{"compound": "AgIr", "space_group": "P4/mmm, #123", "method": "PBEsol", "density of states within about 0.4 eV of the Fermi level [states/eV per atom]": 1.310, "spin polarisation near the Fermi level [%]": -5.47, "Drude plasma energy (mean over directions) [eV]": 7.259, "Drude plasma energy (in the basal plane) [eV]": 8.105, "Drude plasma energy (along c) [eV]": 5.164, "resistivity times mean free path, ρλ (mean over directions) [10⁻¹⁶ Ω m²]": 4.856}
{"compound": "(010)-oriented HfTi₃N₄ surface", "space_group": "C2/m, #12", "system": "slab thickness = 7.7 Å", "method": "r²SCAN", "work function [eV]": 3.07}